First-principles data

Calculations on Br hopping between interstitial positions in OsAl (Pm-3m, #221) with RPBE + harmonic transition-state theory on rescaled r2SCAN geometries and vibrations (remark: not checked against measurements; the small cell strains the interstitial, raising its energy; the small cell strains the saddle, raising its energy; most of the impurity would be trapped at vacancies, so a measured diffusivity would be lower) yield a log10 of the diffusion coefficient in m²/s at 100 °C of -18.5, a log10 of the diffusion coefficient in m²/s at 400 °C of -13.1, a log10 of the diffusion coefficient in m²/s at 800 °C of -10.6, an activation energy for diffusion from the Arrhenius slope at 400 °C of 0.89 eV and a log₁₀[D₀/(m² s⁻¹)] at 400 °C of -6.4.

With r2SCAN + harmonic transition-state theory, we obtain for He migration by the interstitial mechanism in Ti2AlC (P63/mmc) (in the fastest direction, within the (001) plane) (remark: not checked against measurements) a log10 of the diffusion coefficient in m²/s at 100 °C of -12.8, a log10 of the diffusion coefficient in m²/s at 400 °C of -10.0, a log10 of the diffusion coefficient in m²/s at 800 °C of -8.8, an activation energy for diffusion from the Arrhenius slope at 400 °C of 0.46 eV and a log₁₀[D₀/(m² s⁻¹)] at 400 °C of -6.6.